Simulation summary

CuMn2SnCl8 (P2/m) by r2SCAN+U => volume per atom 24.0 Å3/atom
Ti3 Zn5 (I4/mmm, no. 139) by DFT (r2SCAN) => volume per atom 15.0 Å3/atom
Np1 Pb2 Rb3 Se6 (C2/m, no. 12) by r2SCAN+rVV10 => volume per atom 31.9 Å3/atom
Ag4 Se4 Si1 (Cm, no. 8) by DFT (r2SCAN) => volume per atom 22.8 Å3/atom